1. amorphous InGaZnO4 of low density (4.75 g/cm³), O atom (bonded to 1 Ga and 2 Zn; to 1 In, 1 Ga and 2 Zn without the defect; 3.21 Å from the defect) at interstitial H (charge -1; as a hydroxyl; nearest metals Zn at 2.6 Å, In at 2.8 Å, In at 2.8 Å, Zn at 2.9 Å and Zn at 3.1 Å): LAK on r2SCAN geometries (remark: such values missed their lab check; a learned potential made the glass; it may ionize in a larger cell; metals trap two of the electrons, and in HSE06 such forms are almost never as stable as charge +1) NQCC C_Q for ¹⁷O 4.48 MHz